compound & system & functional & remark & segregation energy from a substitutional site in bulk Al3Sc (negative if bound) [eV] \\
\hline
substitutional Cu on the Al site at the Σ5 (310)[001] symmetric tilt grain boundary in L1₂-ordered Al3Sc & substituting on the most open Al site, one solute atom per 1.06 nm² & r²SCAN & not checked against measurements & -0.11 \\